First-principles data

With PET-OMAD-S (machine-learned potential), we obtain for MgCuAl [Imma, orthorhombic] a lowest optical phonon at the zone centre (negative if imaginary) of 69.91 cm⁻¹.

With GGA-PBEsol, we obtain for B1 ScS (-2.25% uniaxial strain along [001]) a lowest optical phonon at the zone centre (negative if imaginary) of 318.9 cm⁻¹.

Calculations on wurtzite GaN [P63mc, hexagonal] with Tersoff (force field) yield a lowest optical phonon at the zone centre (negative if imaginary) of 153.7 cm⁻¹.

Calculations on YGaV2O8 [I-4] with r2SCAN+D3(BJ)-ATM yield a lowest optical phonon at the zone centre (negative if imaginary) of -78.13 cm⁻¹, a mean electronic relative permittivity of 5.372, a long-wavelength refractive index (mean over directions) of 2.318 and a birefringence (extraordinary less ordinary index) of -0.183.

Calculations on MgCuF4 [P21/c, monoclinic] with GGA-PBEsol yield a lowest optical phonon at the zone centre (negative if imaginary) of 76.46 cm⁻¹.

With SevenNet-0 (machine-learned potential), we obtain for Pt2Zn2Ge [P-3m1, trigonal] a lowest optical phonon at the zone centre (negative if imaginary) of 75.03 cm⁻¹.

Calculations on Sc2TeS [R3m] with PET-OMat-S (machine-learned potential) yield a lowest optical phonon at the zone centre (negative if imaginary) of 137.8 cm⁻¹.

With HSE06+D3(BJ), we obtain for SOF2 [Pca21, orthorhombic] a lowest optical phonon at the zone centre (negative if imaginary) of 27.73 cm⁻¹.

Calculations on SrCu2SiS4 [I-42m, tetragonal] (+1.2% biaxial strain in the (001) plane) with HISS yield a lowest optical phonon at the zone centre (negative if imaginary) of 53.49 cm⁻¹.

Calculations on Ba2Bi3 [Immm] with r²SCAN yield a lowest optical phonon at the zone centre (negative if imaginary) of 41.34 cm⁻¹.

With PET-OMat-S (machine-learned potential), we obtain for ordered MgSe0.25Te0.75 [Pm, monoclinic] a lowest optical phonon at the zone centre (negative if imaginary) of 38.66 cm⁻¹.

With SevenNet-0 (machine-learned potential), we obtain for CaHgF4 [P4/mmm, tetragonal] a lowest optical phonon at the zone centre (negative if imaginary) of 33.35 cm⁻¹.